First-principles data

RPBE ΔSCF on r2SCAN+rVV10 geometries predicts that a surface Ti atom (bonded to 5 N, and to F of the adsorbate; 0.1 Å below the adsorbate-free surface's top heavy atom; one of 2 alike) beside intact adsorbed CH2F2 on pristine TiN (100) facet (θ = 0.86 nm⁻²) (remark: its lab check passed, but had no case like this) has a Ti 2p3/2 chemical shift referenced to the substrate's own Ti 2p3/2 line of 0.06 eV.

HSE06 ΔSCF on r2SCAN+rVV10 geometries gives a surface Ti atom (bonded to 5 O and H, and to C of the adsorbate; 0.7 Å below the adsorbate-free surface's top heavy atom) beside intact adsorbed AlEt3 on pristine (101) facet of anatase TiO2 (θ = 0.86 nm⁻²) (remark: its lab check passed, but had no case like this; at best metastable, as a reacted form is lower; less sure, as electrons probably drifted into a level that the hole pulls down; less sure for a transition metal in a compound) a Ti 2p3/2 chemical shift referenced to the substrate's own Ti 2p3/2 line of -0.33 eV.